Computed values

r2SCAN gives a Zn atom (bonded to 4 O; 2.66 Å from the defect) at interstitial H (charge -1; as H on metal; nearest metals Ga at 1.6 Å, Ga at 1.8 Å, Ga at 2.6 Å, Zn at 2.7 Å and Zn at 3.4 Å) in low-density amorphous InGaZnO₄ (5.24 g/cm³) (remark: not checked against measurements; a learned potential made the glass; usually not the lowest form at this charge; without the cell's charged background, about 0.2 eV higher per unit of positive charge; with the core hole its sign may differ) an initial-state ΔBE(Zn 1s) vs. the Zn mean in the defect-free film of 0.15 eV and an initial-state Zn 1s core-level binding energy shift relative to the same atom in the defect-free structure of -0.11 eV.

r2SCAN gives a Zn atom (bonded to 5 O; to 4 O without the defect; 2.94 Å from the defect) at an O vacancy (charge 0; the missing O was bonded to 2 In and 1 Ga; nearest metals Ga at 1.6 Å, In at 1.9 Å, In at 2.6 Å, Zn at 2.7 Å and Zn at 2.9 Å) in amorphous multicomponent oxide with In, Ga and Zn cations in a mole ratio of 2:1:1 (remark: not checked against measurements; a learned potential made the glass; with the core hole its sign may differ) an initial-state ΔBE(Zn 1s) vs. the Zn mean in the defect-free film of -0.36 eV and an initial-state Zn 1s core-level binding energy shift relative to the same atom in the defect-free structure of -0.03 eV.

r2SCAN predicts that a Zn atom (bonded to 5 O; to 4 O without the defect; 2.20 Å from the defect) at interstitial H (charge -1; as a hydroxyl; nearest metals Zn at 2.2 Å, In at 2.5 Å, In at 2.7 Å, Ga at 3.3 Å and Ga at 3.3 Å) in amorphous In-Ga-Zn oxide (In:Ga:Zn = 3:1:2) (remark: not checked against measurements; a learned potential made the glass; the structure isn't a minimum in HSE06; it may ionize in a larger cell; metals trap two of the electrons, and in HSE06 such forms are almost never as stable as charge +1; includes a lasting rearrangement of the glass; without the cell's charged background, about 0.2 eV higher per unit of positive charge; with the core hole its sign may differ) has an initial-state ΔBE(Zn 1s) vs. the Zn mean in the defect-free film of 0.05 eV and an initial-state Zn 1s core-level binding energy shift relative to the same atom in the defect-free structure of 0.36 eV.

r2SCAN predicts that a Zn atom (bonded to 4 O; 3.59 Å from the defect) at an O vacancy holding one H (charge -1; as H on metal; the missing O was bonded to 1 In and 3 Zn; nearest metals Zn at 1.5 Å, Zn at 1.8 Å, In at 2.0 Å, Zn at 2.5 Å and Zn at 3.1 Å) in a-In-Zn-O (cation ratio In:Zn = 1:3) (remark: not checked against measurements; a learned potential made the glass; it may ionize in a larger cell; metals trap two of the electrons, and in HSE06 such forms are almost never as stable as charge +1; without the cell's charged background, about 0.2 eV higher per unit of positive charge; with the core hole its sign may differ) has an initial-state ΔBE(Zn 1s) vs. the Zn mean in the defect-free film of -0.03 eV and an initial-state Zn 1s core-level binding energy shift relative to the same atom in the defect-free structure of -0.04 eV.